{"formula": "monoclinic HfO2", "sg": "#14", "case": "F-Ti pair (FO–TiHf), charge 0, spin 1/2, on the O site with 3 Hf at a mean 2.08 Å, about C1 symmetry, nucleus: Hf with 7 O at 2.05 to 2.26 Å, 3.57 Å from the atom with the most spin", "xc": "hybrid DFT (HSE06)", "remark": "hardly checked against measurements for such a metal; the isotropic part lacks core polarization", "¹⁷⁷Hf isotropic hyperfine parameter a_iso [MHz]": 3.62, "dipolar ¹⁷⁷Hf hyperfine coupling constant T (A∥ = a_iso + 2T) [MHz]": 0.19}